Formula; Space group; Case; lab value; Method; Remark; Result
Co3NiSi8; I4/mmm; neutral C interstitial (C_{i}), supercell size: 24 atoms; -; DFT-PBE; -; maximum host-atom displacement 1.236 Å
Hg2SSe; P-4m2; neutral Hg-on-S antisite, 32-atom cell; -; DFT-PBEsol; -; "mean outward displacement of first-shell atoms from the defect site 0.292 Å; maximum host-atom displacement 0.311 Å"
Cs2AuCuO2; C2/m; (010) surface, 11.6 Å film; -; r2SCANh; -; calculated bandgap energy 1.78 eV
AlGaIn2O6; R3; neutral vacancy on the In sublattice (V_{In}) (site 2 of 2), supercell size: 40 atoms; -; DFT-PBEsol; -; "net spin magnetisation per cell 3 μB; highest spin magnetic moment among all atomic sites 0.395 μB"
AlGaPSb; R3m; (11-20)-oriented surface, slab thickness = 8.2 Å; -; DFT-PBE; -; calculated bandgap energy 0.89 eV
Ga3PAs2; P3m1; -; -; PBE0@PBE; -; calculated direct band gap 2.352 eV
3R-MoS2; R3m; 2D slab, number of layers: 4; MoS2 (P63/mmc): electron affinity 4 eV; r2SCAN+D3(BJ)-ATM; doubtful; EA 4.39 eV
BiC3InN6; R3c; Sn-for-Bi substitution (Sn_{Bi}), substituted fraction x = 1/4; -; DFT-r2SCAN; -; "calculated width of the largest electronic gap close to EF 1.484 eV; calculated energy gap between occupied and unoccupied states 0.273 eV"
AsCoLi; P4/nmm; (100)-oriented surface, slab thickness = 9.4 Å; -; DFT-PBEsol; -; D(E) averaged from about 0.2 eV below to about 0.2 eV above EF 0.685 states/eV per atom
WMoSi4; C2/m; -; -; DFT-PBE; -; D(E) averaged from about 0.4 eV below to about 0.4 eV above EF 0.123 states/eV per atom
orthorhombic GeNi; -; (010)-oriented surface, slab thickness = 3.4 Å; -; DFT (LDA); -; γ_surf 1.60 J m⁻²
MgO4Sn3; Pmm2; 2D slab, 1-layer slab; -; HSE06@PBE; -; calculated direct band gap 3.542 eV